First-principles data

Ge2Bi2Se5, sheet | TASK | electron affinity χ: 4.28 eV